formula  functional  remark  lg(k_des/s⁻¹) at T = 200 °C  lg(k_des/s⁻¹) at T = 300 °C  lg(k_des/s⁻¹) at T = 400 °C
O2 adsorbed on Al/Cu-terminated θ-CuAl2(101)  detailed balance with unit sticking on rev-vdW-DF2  this method missed its lab check on binding energies; some starts fell apart, so it may be short-lived  -15.5  -9.9  -6.0
CH3CHNCH3 surface species on a Ni2Al3(10-11) slab with aluminum termination  detailed balance with unit sticking on r2SCAN+rVV10//rev-vdW-DF2  the same calculation in rev-vdW-DF2 missed its lab check on binding energies  -6.9  -2.5  0.5
AlCpCl2 adsorbed on Al-terminated NiAl(100)  detailed balance with unit sticking on rev-vdW-DF2  this method missed its lab check on binding energies; an adsorbate's ring lies on the surface, and has nearly left its metal; some starts fell apart, so it may be short-lived  -15.6  -9.6  -5.3
adsorbed Al(CH3)2F on Al/Ru-terminated RuAl(110)  detailed balance with unit sticking on rev-vdW-DF2  this method missed its lab check on binding energies; some starts fell apart, so it may be short-lived  -0.6  2.6  4.8